compound & space group & case & functional & remark & result \\
\hline
ZnHgSeTe & #160 & under biaxial strain of -3% in the (10$\bar{1}$0) plane, other dimensions fixed & PBEsol & - & energy relative to the unstrained cell 19.53 meV/atom; mean in-plane stress, positive in tension -3.682 GPa \\
TiSnPb$_{2}$O$_{6}$ & #99 & under biaxial strain of -4.5% in the (001) plane, other dimensions fixed & PET-OMat-S (machine-learned potential) & - & energy relative to the unstrained cell 61.54 meV/atom; mean in-plane stress, positive in tension -17.78 GPa \\
Ga$_{2}$Sc$_{3}$N$_{5}$ & #139 & under biaxial strain of +3% in the (100) plane & PET-MAD-S 1.6 (machine-learned potential) & - & energy relative to the unstrained cell 27.40 meV/atom; mean in-plane stress, positive in tension 13.17 GPa \\
AlIn$_{2}$P$_{3}$ & #156 & under biaxial strain of -1% in the (11$\bar{2}$0) plane & PBE & - & energy relative to the unstrained cell 2.102 meV/atom; mean in-plane stress, positive in tension -1.370 GPa \\
NiCo$_{3}$Fe$_{4}$ & #25 & under biaxial strain of +1% in the (010) plane & EAM (force field) & - & energy relative to the unstrained cell 2.081 meV/atom; mean in-plane stress, positive in tension 2.859 GPa \\
CuW$_{2}$Ti$_{2}$ & #8 & uniaxial [010] strain of +2% & EAM (force field) & doubtful: it relaxed to a cell whose proportions differ from the given one's by over 8% & energy relative to the unstrained cell 3.390 meV/atom; uniaxial stress, positive in tension 3.443 GPa \\
tantalum disulfide (TaS$_{2}$) & - & two-dimensional crystal, ε$_{biax}$ = +2% in plane & MACE-MPA-0 (machine-learned potential) & - & energy relative to the unstrained cell 9.299 meV/atom; mean in-plane stress, positive in tension 2.141 N/m \\
K2NiF4-type barium orthostannate & - & under biaxial strain of +1.5% in the (110) plane & PBEsol & - & energy relative to the unstrained cell 4.404 meV/atom; mean in-plane stress, positive in tension 3.012 GPa \\